Simulation summary

Nb2Sn3C [P-3m1] was studied in r2SCAN+rVV10, where its bulk modulus B_0 equals 94 GPa.

MnPd15S16 [#12] was studied in r2SCAN meta-GGA, where its bulk modulus B_0 equals 121 GPa.

HfTa2Nb2W12Os2 [#166] was studied in r2SCAN meta-GGA, where its bulk modulus B_0 equals 286 GPa.

NdRuSiH [#129] was studied in r2SCAN meta-GGA, where its bulk modulus B_0 equals 97 GPa.

K3Mo4O12 [#148] was studied in r2SCAN+U, where its bulk modulus B_0 equals 19 GPa.

BaPdO2 [#62] was studied in r2SCAN meta-GGA, where its bulk modulus B_0 equals 58 GPa.

Within r2SCAN meta-GGA, Y3Zr2Sn2Ge [#63] is found to have a bulk modulus B_0 of 86 GPa.

CuNb3O8 [#63] was studied in r2SCAN meta-GGA, where its bulk modulus B_0 equals 49 GPa.